Calculations on C14H17N3O4S (P-1, no. 2) with r2SCAN+rVV10 yield an effective hole mass along a direction 17 degrees from the crystallographic b axis of 3.0 mₑ and a hole mass along an axis tilted 12° from [011] of 12 mₑ.

With DFT (r2SCAN), we obtain for YIn2CrS6 (R3, no. 146) a C11 of 134 GPa, a C12 of 67.8 GPa, a C13 of 58.5 GPa, a C33 of 120 GPa, a C44 of 36.4 GPa and a C14 of -2.5 GPa.

With r2SCAN+rVV10, we obtain for Cs3Te2S (P-62m, no. 189) a calculated minimum direct band gap of 1.18 eV and a calculated fundamental gap including spin–orbit effects of 0.65 eV.

With hybrid DFT (HSE06), we obtain for Sb2As (C2/m, no. 12) a calculated electronic band gap of 0.00 eV.

With r2SCAN+U+rVV10, we obtain for Cs3HgMn2Br9 (R3m, no. 160) an absolute local spin moment on Mn including SOC of 4.53 Bohr magnetons.

With DFT (r2SCAN), we obtain for Nb2Ir2Au (P4/mbm) a mean Bader effective charge QB of Nb of 1.46 e, a mean Bader effective charge QB of Ir of -1.21 e and a mean Bader effective charge QB of Au of -0.50 e.

With r2SCAN+rVV10, we obtain for La7HgBr12 (R-3, no. 148) an effective mass of electrons of 0.42 mₑ.

Calculations on huntite-type ErFe3(BO3)4 (R32, no. 155) with r2SCAN+U yield a largest local spin moment inside an atomic sphere, neglecting 4f moments of 4.04 Bohr magnetons.

Calculations on Sc5Mg2Cu2In (P4/mbm, no. 127) with DFT (r2SCAN) yield an electron occupation of the 3d subshell per scandium atom of 1.9, a barycentre of the filled part of the Sc 3d band referenced to the Fermi energy of -1.39 eV, an electron occupation of the 3d subshell per copper atom of 9.6, a barycentre of the filled part of the Cu 3d band referenced to the Fermi energy of -3.79 eV, an electron occupation of the 5s subshell per indium atom of 1.3 and a barycentre of the filled part of the In 5s band referenced to the Fermi energy of -5.79 eV.

With DFT (r2SCAN), we obtain for Sr8GaGe2 (C2/m, no. 12) an electron occupation of the 4p subshell per germanium atom of 4.3 and a barycentre of the filled part of the Ge 4p band referenced to the Fermi energy of -1.69 eV.

With r2SCAN+rVV10, we obtain for RbCePo2 (P6_3/mmc, no. 194) a Ce–Po nearest-neighbor distance of 3.28 angstrom and a Rb–Po nearest-neighbor distance of 3.71 angstrom.

With DFT (r2SCAN), we obtain for Hf4CuGe4 (C2/m, no. 12) a volume-specific absorption cross-section σ_abs/V of a small sphere in H₂O (400–700 nm) of 13 μm²/μm³ and a volume-specific absorption cross-section σ_abs/V of a small sphere in H₂O (700–1350 nm) of 4.7 μm²/μm³.